Simulation summary

| Crystal | Case | Functional | Remark | Result |
|---|---|---|---|---|
| pristine tantalum (110) substrate | surface Ta atom (bonded to 10 Ta, and to F of the adsorbate; 0.1 Å above the adsorbate-free surface's top heavy atom; one of 6 alike) beside reacted WF6 (split into F4W (on Ta) and 2 × F (on Ta)), adsorbate coverage of 0.81 per nm² | RPBE ΔSCF on r2SCAN+rVV10 geometries | its lab check passed, but had no case like this; other products may be lower | Ta 4f7/2 BE (vs. E_F, one-point calibration to experiment) 22.16 eV; Ta 4f7/2 core-level shift with respect to the substrate line 0.60 eV |
| bare θ-TaN(0001), ending in Ta | surface Ta atom (bonded to 3 N, and to 2 C, O and Mo of the adsorbate; level with the adsorbate-free surface's top heavy atom) beside reacted Mo(CO)6 (split into C5MoO5 (on Ta) and CO (on Ta)), adsorbate coverage of 1.12 per nm² | RPBE ΔSCF on r2SCAN+rVV10 geometries | its lab check passed, but had no case like this; the surface is metastable, as it has a lower form; its calibration, in a metal, may not carry over; other products may be lower | Ta 4f7/2 BE (vs. E_F, one-point calibration to experiment) 23.22 eV |